Computed values

| compound | space group | method | density of states N(E) averaged over approximately E$_{F}$ ± 0.2 eV [states/eV per atom] |
|---|---|---|---|
| HfIn$_{3}$N$_{4}$ | Pm$\bar{3}$m | r2SCAN+SOC | 0.256 |
| NbWS4 | Cmmm | DFT-PBEsol | 0.623 |